First-principles data

Crystal, Symmetry, Case, Method, Remark, Result
Ti2TaC2N, "P-3m1, trigonal", -, DFT-r2SCAN, -, shear modulus of elasticity 213 GPa; Young's modulus E 516 GPa
TiTa2B6, "P6/mmm, hexagonal", -, DFT-r2SCAN, -, shear modulus of elasticity 243 GPa; Young's modulus E 574 GPa
Li15CuNi4(PO4)8, "P1, triclinic", -, r2SCAN+U, -, ρ_calc 3.01 g/cc; E_hull (compound itself excluded from the hull) 46 meV per atom
Cd2RuCl6, Pnnm, -, DFT-HSE06, -, calculated band gap 2.6 eV
Sc2ZrO5, "Cmcm, orthorhombic", -, DFT-HSE06, without LO-TO splitting, highest Γ-point phonon frequency 744 cm^-1
Nb9VO25, "I-4, tetragonal", -, DFT-r2SCAN, -, magnetic moment per atom 0.0 μ_B/atom
MgZnGaS3Cl, "P21/m, monoclinic", -, "r2SCAN+U, scaled to measurement", -, E_em(Mn²⁺) from r²SCAN+U 1.81 eV
LiPdIn2, "Fm-3m, cubic", H_i defect, r2SCAN+rVV10, -, binding energy for single-H insertion -0.94 eV; excess volume of the cell with one added H atom over the pristine cell 8.7 Å3; net spin moment change of the simulation cell after inserting one hydrogen atom 0.00 μB
Pt4Ga3Ge4, "R-3m, rhombohedral", -, DFT-r2SCAN, -, E_f -0.4 eV atom⁻¹
PdO2, "Pnnm, orthorhombic", -, r2SCAN+rVV10, -, E_f -0.5 eV atom⁻¹
Ba7Mg2Au10, "Immm, orthorhombic", -, DFT-r2SCAN, -, ρ_calc 8.66 g/cc; E_hull (compound itself excluded from the hull) 7 meV per atom; atomisation energy per atom 3.49 eV atom⁻¹; electronic density of states at the Fermi level N(E_F) 0.61 per eV per atom
(001)-oriented LaCo3Al3 surface, "P4/nmm, tetragonal", -, DFT-r2SCAN, -, E_surf 0.4 J/m2
(210)-oriented Ti2MnFe surface, "Fm-3m, cubic", -, DFT-r2SCAN, -, workfunction 3.9 eV
Bi2GeWO8, "P-1, triclinic", -, DFT-HSE06, -, calculated minimum vertical gap between the valence and conduction bands 3.53 eV; calculated electronic band gap E_g with SOC included 3.32 eV
(001)-oriented Ba5P3 surface, "Pnma, orthorhombic", -, DFT-r2SCAN, "on (001), C next to Ba, H to Ba and P", r2SCAN E_act for surface dissociation of CH4 (gas-phase initial state) 0.89 eV; activation barrier E_a for CH4(ads) dissociation calculated with the r2SCAN functional 1.02 eV; transition-state (TS) energy for CH4 splitting at the r2SCAN level 0.89 eV
BaSr2Ti2O7, I4/mmm, -, DFT-r2SCAN, -, ρ_calc 5.41 g/cc; E_hull (compound itself excluded from the hull) 4 meV per atom; atomisation energy per atom 6.27 eV atom⁻¹